Calculations on the point defect Li_{Ti} in titanium cobalt germanide (Ti4Co7Ge6) (Im-3m) (1 in 8) with hybrid DFT (HSE06) yield an average DOS within approximately ±0.4 eV of the Fermi level of 0.289 states/eV per atom.
With r2SCAN+SOC, we obtain for Bi substituting for Sn (site 3 of 3) in SnSi3 (Pm) (1 in 6) an average DOS within approximately ±0.4 eV of the Fermi level of 0.193 states/eV per atom.
Calculations on RbCrC2O6 (R-3) with hybrid DFT (HSE06) yield a computed largest Eg near the Fermi energy of 4.662 eV, a computed energy gap between occupied and unoccupied states of 4.662 eV and a maximum local spin moment of 2.625 μB.
Calculations on the (11-20) surface plane of Mo-Ni-Cu compound MoNiCu (P-6m2) (6.1 Å film) with HISS yield an average DOS within approximately ±0.2 eV of the Fermi level of 0.676 states/eV per atom.
With DFT (r2SCAN), we obtain for the point defect B_{N} in Zr8C5N3 (R-3m) (1 in 6) a unit-cell edge length a of 6.627 Å, a cell parameter along the c axis of 16.22 Å, an avg. dopant–NN distance (6 neighbors) of 2.362 Å and a per-atom volume change ΔV/V0 of 1.207 %.
With DFT (r2SCAN), we obtain for a film, in (110) orientation, of Ba-Y-Ag compound BaY2Ag3 (about 8 Å thick (on the ordered crystal's own axes), with Ca for the outermost Ba) a workfunction of 3.1 eV.
Calculations on the (010) surface of CuP4 (P21/c) (9.7 Å film) with DFT-PBEsol (remark: doubtful) yield an average DOS within approximately ±0.2 eV of the Fermi level of 0.339 states/eV per atom.
With EAM (force field), we obtain for the Co-Ni-Cu compound Co3Ni3Cu (R3m) a C44 of 61.76 GPa and an isotropic Poisson ratio (VRH) of 0.313.
Calculations on GaAlB2P4 (Cm) with hybrid DFT (HSE06) yield a computed largest Eg near the Fermi energy of 1.350 eV and a computed energy gap between occupied and unoccupied states of 1.350 eV.
With TM, we obtain for the point defect Si_{C} in hafnium lead carbide MAX phase (1 in 8) an average DOS within approximately ±0.4 eV of the Fermi level of 0.392 states/eV per atom.
Calculations on the point defect Vac_{V}^{0} (site 2 of 5) in V-Ir compound V11Ir (C2/m) (24-atom cell) with DFT (r2SCAN) yield an average DOS within approximately ±0.4 eV of the Fermi level of 1.245 states/eV per atom.
Calculations on the point defect Ga_{Zn} in Sr-Zn-In compound Sr2ZnIn2 (C2/m) (1 in 6) with DFT-PBEsol yield a substitution energy E_sub of -0.4 eV.